Simulation summary

Formula, Symmetry, System, Functional, Remark, Result
vanadium disilicide, No. 180, "H bound to the Si vacancy, H next to 2 V and 1 Si, including the vacancy's formation, H taken from H2 gas, removed Si referred to the pure element", r2SCAN, not checked against measurements, heat of solution without zero-point correction 2.14 eV; solution energy E_sol including zero-point energy 2.17 eV
interstitially incorporated Ta in amorphous Ru₅₀Ta₅₀, -, "relaxed from the largest voids, mean over sites", r2SCAN, not checked against measurements; a learned potential made the glass, "dissolution energy relative to bulk Ta 0.68 eV; E_sol at the saddle point of the easiest hop, referenced to bulk Ta 1.97 eV"
an extra Mo atom in borosilicate glass with four B to 15 Si, -, "charge 0, mean over cells' lowest sites", PBEsol on r2SCAN geometries, not checked against measurements; the glass is a bond-switching model, dissolution energy relative to bulk Mo 5.90 eV; solution energy relative to a free Mo atom -1.21 eV
interstitially incorporated Li in amorphous Si₃N₄, -, "charge +1, Fermi level at mid-gap, mean over cells' lowest sites", HSE06 on r2SCAN geometries, not checked against measurements; a learned potential made the glass; the guest binds to a flaw of the glass in some cells; the glass settled further in some cells, solution energy relative to a free Li atom -3.12 eV
nickel monosilicide, No. 62, "P bound to the Ni vacancy, P next to 5 Ni and 3 Si, one Si atom moved from its own site to a site of Ni, including the vacancy's formation, P taken from PH3 with release of H2, removed Ni referred to the pure element", PBEsol on rescaled r2SCAN geometries, not checked against measurements, heat of solution without zero-point correction 2.63 eV; solution energy E_sol with r²SCAN ZPE 2.46 eV
ruthenium monoaluminide, No. 221, Zn(Ru) defect, PBEsol on r2SCAN geometries, not checked against measurements, "E_sol(Zn), μ_Zn = E_bulk(Zn), μ_Ru = E_bulk(Ru) 0.42 eV"
niobium(III) nitride, No. 187, Al(Nb) defect, optB86b-vdW on r2SCAN geometries, not checked against measurements, "E_sol(Al), μ_Al = E_bulk(Al), μ_Nb = E_bulk(Nb) 2.50 eV"
an extra Ga atom in amorphous Ta4N5, -, "relaxed from the largest voids, mean over sites", PBEsol on r2SCAN geometries, not checked against measurements; a learned potential made the glass; the glass settled further at some sites, dissolution energy relative to bulk Ga 0.87 eV
titanium disilicide, No. 70, Nb(Si) defect, PBEsol on r2SCAN geometries, not checked against measurements, "E_sol(Nb), μ_Nb = E_bulk(Nb), μ_Si = E_bulk(Si) 1.73 eV"
TiC, Fm-3m, Ru on Ti's site, r2SCAN, not checked against measurements, "E_sol(Ru), μ_Ru = E_bulk(Ru), μ_Ti = E_bulk(Ti) 3.37 eV"
CuAl2, I4/mcm, "S trapped at a vacancy of Cu, S next to 5 Al and 1 Cu, one Al atom moved from its own site to a site of Cu, including the vacancy's formation, S taken from H2S with release of H2, removed Cu referred to the pure element", r2SCAN+rVV10 on rescaled r2SCAN geometries, not checked against measurements, heat of solution without zero-point correction 1.08 eV; solution energy E_sol with r²SCAN ZPE 0.99 eV
Al₂SiO₅ glass, -, "one Ar atom, at one cell's lowest site, centred 2.46 Å from the nearest atom of the undisturbed glass, closest contact Ar to O 2.73 Å", r2SCAN+rVV10, not checked against measurements; a learned potential made the glass, "solution energy E_sol (gas-phase reference, negative = bound) 0.27 eV; zero-point vibrational energy (ZPVE) correction to the solution energy 0.03 eV"
interstitial Sb atom in organosilicate glass (SiCOH) with 25% CH₂ bridges, -, "charge 0, mean over cells' lowest sites", r2SCAN, not checked against measurements; the glass is a bond-switching model, dissolution energy relative to bulk Sb 2.01 eV; solution energy relative to a free Sb atom -0.53 eV
elemental rhodium, No. 225, "Nᵢ defect, most stable site, N next to 6 Rh, N taken from N2 gas", PBEsol on rescaled r2SCAN geometries, the same calculation in r2SCAN missed its lab check on heats of solution, heat of solution without zero-point correction 1.54 eV; solution energy E_sol with r²SCAN ZPE 1.55 eV
interstitial Cu atom in organosilicate glass (SiCOH) with 25% CH₂ bridges, -, "charge +1, Fermi level at mid-gap, mean over cells' lowest sites", r2SCAN, not checked against measurements; the glass is a bond-switching model, dissolution energy relative to bulk Cu 2.54 eV; solution energy relative to a free Cu atom -1.36 eV
trinickel aluminide, No. 221, "B bound to the Al vacancy, B next to 8 Ni, including the vacancy's formation, B taken from B2H6 with release of H2, removed Al referred to the pure element", RPBE on rescaled r2SCAN geometries, "not checked against measurements; run without spin, though r2SCAN would give the crystal moments", heat of solution without zero-point correction 2.55 eV; solution energy E_sol with r²SCAN ZPE 2.17 eV